Simulation summary

DFT-r2SCAN gives PrCuS₂ [P2₁/c] a mean longitudinal polar phonon of 32 meV. r2SCAN+rVV10 and r2SCAN gives InYSeS [No. 187] a mean longitudinal polar phonon of 23 meV. r2SCAN+rVV10 and r2SCAN gives SbTeI [C2/m] a mean longitudinal polar phonon of 13 meV. r2SCAN+rVV10 and r2SCAN predicts that WS$_{2}$ [No. 187] has a mean longitudinal polar phonon of 46 meV. DFT-r2SCAN gives RuPS [No. 14] a mean longitudinal polar phonon of 49 meV. DFT-r2SCAN gives ScZrTaO6 [P42nm] a mean longitudinal polar phonon of 85 meV. DFT-r2SCAN predicts that GaAuS$_{2}$ [No. 9] has a mean longitudinal polar phonon of 33 meV. DFT-r2SCAN predicts that MoBa$_{2}$O$_{5}$ [No. 33] has a mean longitudinal polar phonon of 53 meV. r2SCAN+rVV10 and r2SCAN gives alpha-GeSe [Pnma] a mean longitudinal polar phonon of 26 meV. r2SCAN+rVV10 and r2SCAN predicts that 2H-MoS2 [P63/mmc] has a mean longitudinal polar phonon of 50 meV. DFT-r2SCAN gives IrPS [No. 198] a mean longitudinal polar phonon of 49 meV. r2SCAN+rVV10 and r2SCAN predicts that Al2Se2S [Imm2] has a mean longitudinal polar phonon of 43 meV. r2SCAN+rVV10 and r2SCAN predicts that SnGaAgTe$_{4}$ [No. 82] has a mean longitudinal polar phonon of 18 meV. DFT-r2SCAN gives NbLiO$_{3}$ [No. 15] a mean longitudinal polar phonon of 79 meV. DFT-r2SCAN gives SnBaN$_{2}$ [No. 122] a mean longitudinal polar phonon of 47 meV. r2SCAN+rVV10 and r2SCAN predicts that SrNaAs [No. 189] has a mean longitudinal polar phonon of 23 meV. r2SCAN+rVV10 and r2SCAN gives AuSr$_{2}$Sb [No. 225] a mean longitudinal polar phonon of 18 meV. DFT-r2SCAN gives BaAg2Hg2O4 [P4/nbm] a mean longitudinal polar phonon of 30 meV. DFT-r2SCAN gives BeSiAsP [No. 24] a mean longitudinal polar phonon of 60 meV. r2SCAN+rVV10 and r2SCAN gives BiZnCa$_{2}$As [No. 11] a mean longitudinal polar phonon of 23 meV. DFT-r2SCAN predicts that HoOCl [No. 129] has a mean longitudinal polar phonon of 41 meV. r2SCAN+rVV10 and r2SCAN gives InScBa$_{2}$S$_{5}$ [No. 36] a mean longitudinal polar phonon of 33 meV. r2SCAN+rVV10 and r2SCAN gives orthorhombic GeS [Pnma] a mean longitudinal polar phonon of 37 meV. r2SCAN+rVV10 and r2SCAN predicts that AuAlTe2 [Ibam] has a mean longitudinal polar phonon of 37 meV.